Compound  Space group  Theory  Density of states N(E) averaged over approximately EF ± 0.2 eV [states/eV per atom]
AuCuSi₂Zn₂  F222  AM05  0.317